First-principles data

According to rev-vdW-DF2 on r2SCAN+rVV10 geometries, a single Cl$_2$ molecule on freestanding graphene with a pore formed by removing one six-carbon ring and substituting O for the 6 edge atoms (remark: r2SCAN+rVV10 missed its lab check on the few such cases measured; partly strain, at r2SCAN+rVV10's lattice constant) has a ΔE (free gas → permeation TS) of 0.47 eV, a diffusion barrier through the sheet, starting from the physisorption site of 0.73 eV and a maximum energy along the penetration path relative to the in-pore well of 0.251 eV.